Al on Si's site next to interstitial C in diamond cubic Si (space group Fd-3m) (charge 0, spin 1/2, about C2v symmetry, nucleus: Si with 4 Si at 2.33 to 2.36 Å, 3.24 Å from the atom with the most spin, mean of 4 alike) was studied in DD-PBE0 on HSE06 geometries (remark: the isotropic part lacks core polarization), where its Fermi-contact hyperfine coupling a for silicon-29 equals -31.9 MHz and its silicon-29 dipolar hyperfine coupling constant (A∥ − A_iso)/2 equals -4.39 MHz.